Within r²SCAN, Mg3Ru2In5 (R-3m) is found to have a magnetization M of 0.00 Bohr magnetons per atom.
Within r²SCAN, Mn2FeAs (Pmmm) is found to have a magnetization M of 0.58 Bohr magnetons per atom.
B24C3O2 (Cm) was studied in r2SCAN+rVV10, where its magnetization M equals 0.00 Bohr magnetons per atom.
Mg3WP4 (Pca21, orthorhombic) was studied in r2SCAN+rVV10, where its magnetization M equals 0.00 Bohr magnetons per atom.
Co2Pt8Be7Ga3 (Pmmm, orthorhombic) was studied in r²SCAN (remark: the magnetic order is undecided), where its magnetization M equals 0.00 Bohr magnetons per atom.
Within r2SCAN+rVV10, Cu2ZnAs2 (P42/nmc, tetragonal) is found to have a magnetization M of 0.00 Bohr magnetons per atom.
SrHf2CoP4 (Cmmm) was studied in r²SCAN, where its magnetization M equals 0.00 Bohr magnetons per atom.
Within r²SCAN, Fe3Zn (Fm-3m, cubic) is found to have a magnetization M of 1.98 Bohr magnetons per atom.
Hf2TeO6 (I4/mmm) was studied in r2SCAN+rVV10, where its magnetization M equals 0.00 Bohr magnetons per atom.
Within r²SCAN, Gd2Mg2O5 (P21/m) is found to have a magnetization M of 0.00 Bohr magnetons per atom.
MoNi2Cu (Pmma, orthorhombic) was studied in r²SCAN, where its magnetization M equals 0.00 Bohr magnetons per atom.
Within r²SCAN, Ba2PtSiO6 (P21/c) is found to have a magnetization M of 0.00 Bohr magnetons per atom.
Mn2Au2O5 (P2/m) was studied in r2SCAN+U, where its magnetization M equals 0.78 Bohr magnetons per atom.
NbV3Cr4Al4 (P-3m1) was studied in r²SCAN (remark: the magnetic order is undecided), where its magnetization M equals 0.32 Bohr magnetons per atom.
CrTi2N3 (Immm, orthorhombic) was studied in PBEsol, where its magnetization M equals 0.30 Bohr magnetons per atom.
Within r²SCAN, MnFeHfN3 (P63mc, hexagonal) is found to have a magnetization M of 0.00 Bohr magnetons per atom.
Within r²SCAN, V3W5Cu2 (Pbcm) (remark: the magnetic order is undecided) is found to have a magnetization M of 0.04 Bohr magnetons per atom.
Within r²SCAN, TaVO3F4 (P3m1) is found to have a magnetization M of 0.00 Bohr magnetons per atom.
Within r²SCAN, MgZnBeO3 (P1, triclinic) is found to have a magnetization M of 0.00 Bohr magnetons per atom.
Within r²SCAN, SrAg3GaSe4 (Fdd2) is found to have a magnetization M of 0.00 Bohr magnetons per atom.
NbCo3P2 (Amm2, orthorhombic) was studied in PBEsol, where its magnetization M equals 0.21 Bohr magnetons per atom.
DyMn4Si2 (P42/mnm) was studied in r²SCAN (remark: 4f moments left out), where its magnetization M equals 0.00 Bohr magnetons per atom.
Within r2SCAN+rVV10, GaCrMoTe4 (P3, trigonal) (remark: the magnetic order is undecided) is found to have a magnetization M of 0.57 Bohr magnetons per atom.
Ti4Ta5Zn4Sn6Ge2 (P4/mbm, tetragonal) was studied in r²SCAN (remark: the magnetic order is undecided), where its magnetization M equals 0.03 Bohr magnetons per atom.